Computed values

crystal, space group, method, remark, energy of formation [eV/atom], expt.
tetragonal Ti2WAl, "P4/mmm, #123", PET-OMat-S (machine-learned potential), -, -0.28, -
tetragonal IrAlO4, "I4_1md, #109", rMS-RPBEl, -, -1.47, -
rhombohedral HfW2C2, "R-3m, #166", r2SCAN-L, doubtful: it includes the strain energy of another functional's geometry, -0.44, -
Heusler ZrNi2In, Fm-3m, PBEsol, -, -0.45, -
hexagonal Zr4InSnN2, "P-6m2, #187", PET-OMat-S (machine-learned potential), -, -1.15, -
monoclinic GeO2, "C2/c, #15", MACE-MPA-0 (machine-learned potential), -, -1.78, GeO2 (amorphous): formation enthalpy = -128.4 kcal/mol (298 K)
monoclinic Ca2Mg2AgAu3Zn2, "C2, #5", r2SCAN, -, -0.51, -
monoclinic Cs2SrSn2Se4, "C2/m, #12", HSE06, -, -1.18, -
rhombohedral In2B2P3As, "R3m, #160", LAK, doubtful: it includes the strain energy of another functional's geometry, 0.11, -
tetragonal HfNb2N, "P4/nmm, #129", MS1, -, -0.82, -
Au4H4Se3S, Cm, rVV10, -, -0.03, -
monoclinic MgLa2, "C2/c, #15", PBEsol, -, -0.03, -